{"compound": "ordered Ga0.75Al0.25P", "space_group": "No. 215", "system": "interstitial gold atom (Au(i)), alloy with an ordered atomic arrangement", "method": "r2SCAN", "distance between Au and its nearest neighbor P in the +1 charge state [Å]": 2.39, "distance between Au and its nearest neighbor P in the -1 charge state [Å]": 2.28}